Computed values

HSE06 predicts that the (110) facet of AgBSe2 [#122] (8.0 Å film) has a mean distance to the closest neighbouring atom of 2.162 Å, a slab thickness between the outermost nuclei of 7.488 Å and a shortest interatomic contact of 1.916 Å.

PET-OMat-S (machine-learned potential) predicts that Ca4NiS6 [#167] has an atomic volume of 21.2 A^3/atom.

r2SCAN+rVV10 predicts that a two-dimensional structure of CaTlBr3 [#11] (1 layer) has a mean distance to the closest neighbouring atom of 2.932 Å, a thickness between the outermost atoms of 4.197 Å, an a-axis lattice constant of 4.222 Å and a length of lattice vector b of 11.86 Å.

PET-OMat-S (machine-learned potential) gives FeCoZn [#107] a G_H of 53.25 GPa, an isotropic Young's modulus in the Voigt–Reuss–Hill (VRH) scheme of 142.2 GPa, an elastic stiffness c11 of 162.4 GPa, an elastic stiffness c12 of 131.0 GPa, an elastic stiffness c13 of 134.2 GPa and an elastic stiffness c33 of 172.2 GPa.

r2SCAN predicts that TaV2Ge6 [#21] has a calculated electronic band gap of 0.00 eV.

PBEsol predicts that FeCo3Ni3 [#176] has an electronic density of states near the Fermi level (within about 0.4 eV) of 0.798 states/eV per atom, a DOS spin polarization near E_F of -46.51 % and a largest local magnetic moment (spin contribution) of 2.643 Bohr magnetons.

rev-vdW-DF2 predicts that a two-dimensional structure of Al2Si2P3Br3 [#157] (1 layer) has a cleavage energy of 0.25 J/m².

PBEsol gives Co2CuAl4 [#139] an atomic volume of 13.3 A^3/atom.

HSE06+D3(BJ) predicts that neutral sulfur on the selenium site (S_Se) (site 1 of 4) in Hf2TiS2Se4 [#156] (36-atom cell) has a calculated max. energy gap near E_F of 0.573 eV and a calculated highest occupied to lowest unoccupied eigenvalue gap of 0.573 eV.

r2SCAN gives Cu8Li3Zn3 [#12] a heat of formation of -0.08 eV/atom.

MACE-MPA-0 (machine-learned potential) predicts that PtAg2Cu4 [#160] (remark: without LO-TO splitting) has a highest phonon wavenumber at q = 0 (without LO–TO splitting) of 230 cm-1.

r2SCAN gives CoPtPdNi5 [P4/mmm] a net magnetic moment μ of 0.80 μB per atom.

HSE06 gives the (110) facet of Sc3Ru2Cu [#123] (6.8 Å film) (remark: doubtful) an electronic density of states near the Fermi level (within about 0.2 eV) of 0.602 states/eV per atom.

LDA predicts that neutral ruthenium on the platinum site (Ru_Pt) (next to 8 Al and 2 Cu) in RuPt2CuAl8 [#89] (24-atom cell) has an electronic density of states near the Fermi level (within about 0.4 eV) of 0.426 states/eV per atom.

HISS gives the (110) surface of NbPt2 [I4/mmm] (11.9 Å film) a calculated electronic band gap of 0.00 eV.

r2SCAN predicts that the (10-10) facet of ScTiNi [#189] (9.1 Å film) has an E_vac − E_F of 3.50 eV.

r2SCAN+rVV10 gives a neutral calcium-site vacancy (V_Ca) in CaNiCuSi2 [#119] (25-atom cell) an electronic density of states near the Fermi level (within about 0.4 eV) of 0.481 states/eV per atom.

rVV10 predicts that W2S3Se [#44] has a calculated max. energy gap near E_F of 0.899 eV and a calculated highest occupied to lowest unoccupied eigenvalue gap of 0.899 eV.

In the lab, Pt3In (Cu3Au type, Pm-3m) shows a band gap of 0 eV (a metal, no gap). HSE06 gives Pt3In [#139] a calculated electronic band gap of 0.00 eV.

rVV10 gives ScHf2Si2 [P4/mbm] an electronic density of states near the Fermi level (within about 0.4 eV) of 0.802 states/eV per atom.

PBEsol predicts that the (010) facet of SnGeSi [#74] (6.3 Å film, hydrogen-capped) has an IP of 4.07 eV.

TASK gives a neutral oxygen-site vacancy (V_O) (2-fold site) in a sheet of HfMo2O8 (33-atom cell) an IP of 6.64 eV.

r2SCAN+rVV10 gives the (11-20) facet of GaAl3PSb3 [#160] (10.6 Å film) an IP of 5.15 eV.

LDA predicts that a neutral oxygen self-interstitial (O_i) in CdO [#225] (32-atom cell) (remark: doubtful: the average over energy may be far from the value at the Fermi level itself, and can even change the other way) has an electronic density of states near the Fermi level (within about 0.4 eV) of 0.269 states/eV per atom.